Simulation summary

Fm-3m AgCl(100) on I4/mmm Sr2TiO4(001) by r²SCAN+rVV10 with HSE06 band edges => Ev(AgCl) - Ev(Sr2TiO4) 0.944 eV, Ec(AgCl) - Ec(Sr2TiO4) -0.231 eV
F-43m ZnTe(110) on I4/mmm Bi2O2Se(103) by r²SCAN+rVV10 => work of separation (WoS) 0.540 J/m², minimum interfacial distance 1.95 Å, interfacial dipole energy 0.801 eV